We ran HISS on neutral v_Ca in tetragonal Ba2CaAu [P4/mmm] (supercell size: 32 atoms) and found that its DOS within ~0.4 eV of EF is 0.868 states/eV per atom.
When trigonal CsSrSbBr6 [P312] is calculated with DFT-r2SCAN, the theoretical widest band gap in the vicinity of the Fermi level is 3.430 eV and the theoretical occupied-unoccupied gap is 3.430 eV.
We ran MACE-MPA-0+D3(BJ) (machine-learned potential) on rhombohedral Al2PSb [R3m] and found that its average volume per atom is 24.1 Å³/atom.
When rhombohedral Mg4PdZn2(0001) surface [R-3m] (slab thickness = 7.2 Å) is calculated with DFT-r2SCAN, the E_surf is 0.80 J m⁻².
When cubic CoRh2S4 [Fd-3m] is calculated with DFT-PBEsol, the E_f is -0.56 eV/atom.
We ran DFT-r2SCAN on Pt_Au (site 4 of 7) in orthorhombic Au13Cu3 [Amm2] (1/26 substitution) and found that its substitution energy E_sub is 0.04 eV.
When a sheet of AsP3 [Cm] (3 layers) is calculated with HSE06+D3(BJ), the theoretical bandgap is 1.21 eV.
We ran TASK on tetragonal Rb2PdBr4Cl2 [I4/mmm] and found that its theoretical bandgap is 1.13 eV.
We ran PET-OMat-S (machine-learned potential) on hexagonal YIr3AlB [P6_3/mmc] and found that its Debye temperature ΘD from the average sound velocity is 366.2 K.
We ran DFT-r2SCAN on trigonal LaScNi2Sn2(10-10) surface [P-3m1] (slab thickness = 11.5 Å) and found that its nearest-neighbor distance averaged over all atoms is 2.693 Å, its separation of the film's two opposite outermost atomic planes is 10.50 Å and its closest atom–atom distance is 2.471 Å.
When monoclinic Mg5Pd6Sn(0 0 1) surface [P2/m] (slab thickness = 13.2 Å) is calculated with SevenNet-0 (machine-learned potential) (remark: doubtful), the E_surf is 1.11 J m⁻².
When neutral Cd_Zn (next to 2 S and 2 Se) in tetragonal Cd3Zn3S4Se2 [P-4m2] (24-atom host supercell, chemical potentials taken from the elemental phases) is calculated with r²SCAN+rVV10 (remark: doubtful: it includes the strain energy of another functional's geometry), the energy of formation is 0.31 eV.
When neutral v_Sn (site 3 of 3) in monoclinic Sn3Ge7Si6 [Cm] (supercell size: 32 atoms) is calculated with DFT-PBEsol, the DOS within ~0.4 eV of EF is 0.180 states/eV per atom.
We ran DFT-PBEsol on Mn2Ni10Al3Ga [Amm2] and found that its average volume per atom is 11.3 Å³/atom.
We ran optB88-vdW on a (010) slab of BaAg (approximately 10 Å thick, with Cd on the outermost Ag sites) and found that its work function is 1.75 eV.
We ran DFT-r2SCAN on Si_Ge in orthorhombic Rb2CdGe [Cmcm] (1/8 substitution) and found that its length of lattice vector a is 11.01 Å, its b lattice parameter is 8.348 Å, its lattice parameter c is 6.490 Å, its average bond length at the dopant site (2 nearest neighbors) is 2.554 Å and its volumetric strain based on volume per atom is -0.203 %.
We ran vdW-DF3-opt2 on monoclinic Zr2Ta2WC5(1 0 0) surface [C2/m] (slab thickness = 18.4 Å) and found that its work function is 4.47 eV.
When monoclinic PtNi2Cu3(0 1 0) surface [Cm] (slab thickness = 5.2 Å) is calculated with DFT-r2SCAN, the DOS within ~0.2 eV of EF is 0.642 states/eV per atom, the spin polarization around the Fermi energy is -46.78 % and the largest on-site spin moment is 0.994 μ_B.
When orthorhombic Ba3Os2RuRh3P6 [F222] is calculated with PET-MAD-S 1.6 (machine-learned potential), the E_f is -1.04 eV/atom.
We ran DFT-PBEsol on Pd substituting for Pt in Pt2NiCu3 [C2/m] (1 in 12) and found that its DOS within ~0.4 eV of EF is 0.719 states/eV per atom.
We ran DFT-HSE06 on a (001) slab of IrRh2 (approximately 11 Å thick, with Pt on the outermost Ir sites) and found that its work function is 5.50 eV.
When trigonal MgYAl4 [P-3m1] is calculated with r²SCAN+rVV10+SOC (remark: doubtful: it includes the strain energy of another functional's geometry), the E_f is -0.30 eV/atom.
When TiTaNi2Al4 [Pmm2] is calculated with PBEsol+DMFT, the theoretical bandgap is 0.00 eV.
When Li5CuO4 [C2/m] is calculated with SevenNet-l3i5+D3(BJ) (machine-learned potential), the average volume per atom is 9.3 Å³/atom.
When Al substituting for Ge in β-MoGe2 [I4/mmm] (1 in 18) is calculated with DFT-r2SCAN, the length of lattice vector a is 3.313 Å, the lattice parameter c is 8.214 Å, the average bond length at the dopant site (10 nearest neighbors) is 2.721 Å and the volumetric strain based on volume per atom is -0.109 %.
When Ge_Sb in rhombohedral CaZnSbH [R-3m] (1/8 substitution) is calculated with DFT-r2SCAN, the length of lattice vector a is 4.310 Å, the lattice parameter c is 30.64 Å, the average bond length at the dopant site (3 nearest neighbors) is 2.477 Å and the volumetric strain based on volume per atom is -1.959 %.
When a 2D slab of monoclinic PtV2Te6 [C2/m] (number of layers: 2) is calculated with HSE06+D3(BJ), the work function is 5.14 eV.
We ran DFT (LDA) on a neutral La vacancy in LaAgOSe [P4/nmm] (32-atom cell, from the pure elements) (remark: doubtful: it includes the strain energy of another functional's geometry) and found that its energy of formation is 9.62 eV.
When tetragonal CaMn4Ge6(0 0 1) surface [I-42m] (slab thickness = 13.1 Å) is calculated with HSEsol, the theoretical bandgap is 0.00 eV.
When orthorhombic Na3TlI4 [Cmmm] is calculated with DD-r²SCANH, the theoretical widest band gap in the vicinity of the Fermi level is 4.838 eV and the theoretical occupied-unoccupied gap is 4.838 eV.
When tetragonal YPtAu2 [I-4m2] is calculated with HSEsol, the DOS within ~0.4 eV of EF is 0.258 states/eV per atom.
We ran DFT-HSE06 on cubic Ti4SnTe8(0 0 1) surface [F-43m] (slab thickness = 5.6 Å) (remark: doubtful) and found that its CBM depth below vacuum is 4.73 eV.